First-principles data

| compound | space group | system | method | remark | result |
|---|---|---|---|---|---|
| tetragonal Ta<sub>3</sub>Mo<sub>3</sub>C<sub>4</sub> | P4mm | - | SOGGA | - | mean density of states in a window of roughly ±0.4 eV centred on E<sub>F</sub> 0.521 states/eV per atom |
| trigonal Sc<sub>3</sub>AsS<sub>2</sub> | P-3m1 | P-for-As substitution, 1 in 4 | PBEsol+SOC | - | mean density of states in a window of roughly ±0.4 eV centred on E<sub>F</sub> 0.423 states/eV per atom |
| monoclinic TiNb<sub>2</sub>Ru<sub>6</sub>Al<sub>3</sub> | C2/m | Cd-for-Al substitution (site 2 of 2), 1 in 6 | HSEsol | - | mean density of states in a window of roughly ±0.4 eV centred on E<sub>F</sub> 0.433 states/eV per atom |
| Ta2N | P-31m | - | vdW-DF-cx | - | mean density of states in a window of roughly ±0.4 eV centred on E<sub>F</sub> 0.378 states/eV per atom |
| AuTeSe | P2/c | neutral Au vacancy (4-fold site), 24-atom cell | r²SCAN+SOC | - | mean density of states in a window of roughly ±0.4 eV centred on E<sub>F</sub> 0.421 states/eV per atom |
| A15 Cr<sub>3</sub>Ir | - | - | r²SCAN+rVV10+SOC | - | mean density of states in a window of roughly ±0.4 eV centred on E<sub>F</sub> 1.278 states/eV per atom |
| vanadium aluminum carbide MAX phase | - | - | DFT (LDA) | - | mean density of states in a window of roughly ±0.4 eV centred on E<sub>F</sub> 0.550 states/eV per atom |
| PdZn5 | P-62m | - | DFT-HSE06 | - | mean density of states in a window of roughly ±0.4 eV centred on E<sub>F</sub> 0.214 states/eV per atom |
| beta-Ti<sub>3</sub>Au | Pm-3n | Mn-for-Ti substitution, 1 in 24 | r²SCAN+rVV10 | doubtful: the cells may be in different spin or electronic states, so their differences needn't come from the stated change | mean density of states in a window of roughly ±0.4 eV centred on E<sub>F</sub> 0.820 states/eV per atom |
| Au2Ag8Zn | C2/m | - | GAM | - | mean density of states in a window of roughly ±0.4 eV centred on E<sub>F</sub> 0.261 states/eV per atom |
| ScZr5N6 | C2/m | C substituting for N (site 1 of 2), 1 in 18 | DFT (LDA) | - | mean density of states in a window of roughly ±0.4 eV centred on E<sub>F</sub> 0.291 states/eV per atom |
| hexagonal Nb<sub>3</sub>S<sub>4</sub> | P6<sub>3</sub>/m | - | DFT (LDA) | - | mean density of states in a window of roughly ±0.4 eV centred on E<sub>F</sub> 0.446 states/eV per atom |
| tetragonal Ru<sub>2</sub>CoAl<sub>3</sub> | P4/nmm | neutral Al on the Ru site (site 2 of 2), 24-atom cell | DFT-r2SCAN | - | mean density of states in a window of roughly ±0.4 eV centred on E<sub>F</sub> 0.305 states/eV per atom |
| monoclinic Fe<sub>2</sub>Pt<sub>5</sub>Pd<sub>5</sub> | C2/m | Zn-for-Pd substitution (next to 2 Fe, 4 Pd and 6 Pt), 1 in 15 | DFT (LDA) | - | mean density of states in a window of roughly ±0.4 eV centred on E<sub>F</sub> 0.956 states/eV per atom; spin polarisation near the Fermi level -13.56 %; cell spin magnetic moment 25.51 μB; highest spin moment of any atom 3.200 μB |
| Ba4Mg5La | P4/mmm | neutral H interstitial, 40-atom cell | vdW-DF-C09 | - | mean density of states in a window of roughly ±0.4 eV centred on E<sub>F</sub> 0.891 states/eV per atom |
| cubic WCr<sub>2</sub> | Fd-3m | neutral W vacancy, 24-atom cell | AM05 | - | mean density of states in a window of roughly ±0.4 eV centred on E<sub>F</sub> 1.077 states/eV per atom |
| tetragonal Ti<sub>5</sub>NbMo<sub>4</sub>Co<sub>2</sub> | I4/mmm | - | DFT-PBEsol | - | mean density of states in a window of roughly ±0.4 eV centred on E<sub>F</sub> 0.979 states/eV per atom; spin polarisation near the Fermi level -0.99 %; G<sub>H</sub> 51.22 GPa; Young's modulus (Voigt–Reuss–Hill average) 141.1 GPa; highest spin moment of any atom 0.496 μB; energy of mixing ΔE<sub>mix</sub> (reference states: Ti<sub>3</sub>Mo<sub>2</sub>Co and Nb<sub>3</sub>Mo<sub>2</sub>Co, both in space group P4/mmm) -28.82 meV/atom |
| tetragonal MnFe<sub>4</sub>Co<sub>2</sub>Ni | I4/mmm | - | DFT-PBEsol | - | mean density of states in a window of roughly ±0.4 eV centred on E<sub>F</sub> 1.088 states/eV per atom; spin polarisation near the Fermi level -20.21 %; highest spin moment of any atom 2.622 μB |
| orthorhombic Pt<sub>4</sub>Ni<sub>3</sub>Cu<sub>9</sub> | Amm2 | neutral Pt vacancy (next to 10 Cu and 2 Ni), 32-atom cell | r²SCAN+rVV10 | - | mean density of states in a window of roughly ±0.4 eV centred on E<sub>F</sub> 0.602 states/eV per atom; spin polarisation near the Fermi level -39.40 %; cell spin magnetic moment 5.756 μB; highest spin moment of any atom 0.828 μB |
| tetragonal Sc<sub>2</sub>Zr<sub>2</sub>BiAs | I4mm | - | HSE03 | - | mean density of states in a window of roughly ±0.4 eV centred on E<sub>F</sub> 0.766 states/eV per atom |
| monoclinic MoNbAs<sub>3</sub> | C2/m | Si-for-As substitution (next to 3 Mo and 1 Nb), 1 in 18 | DFT-PBEsol | - | mean density of states in a window of roughly ±0.4 eV centred on E<sub>F</sub> 0.448 states/eV per atom |
| tetragonal Ti<sub>2</sub>IrNiCu<sub>2</sub>Al<sub>2</sub> | P-4m2 | neutral Ni on the Cu site (site 2 of 2), 32-atom cell | r²SCAN+rVV10 | - | mean density of states in a window of roughly ±0.4 eV centred on E<sub>F</sub> 0.553 states/eV per atom |
| AuAg2InSn | Fmm2 | - | DFT-HSE06 | - | mean density of states in a window of roughly ±0.4 eV centred on E<sub>F</sub> 0.323 states/eV per atom |
| monoclinic Sc<sub>8</sub>C<sub>5</sub> | C2/m | neutral C vacancy (site 2 of 3), 26-atom cell | DFT-PBEsol | - | mean density of states in a window of roughly ±0.4 eV centred on E<sub>F</sub> 0.778 states/eV per atom |